According to PBEsol on r2SCAN+rVV10 geometries, a free-standing (100) film of 6 cation layers cut from β (C2/m) Ga2O3 (indexed on a 12.2 × 3.0 × 5.8 Å cell, 2×1 cell, bare, doped with 1 Mg for Ga and 1 interstitial H per 35 Å² cell, dopants in the second cation layer) (remark: the same calculation in r2SCAN+rVV10 missed its lab check) has a Mg dopant segregation energy from the center of the film (negative favors segregation) of -0.030 eV per Mg.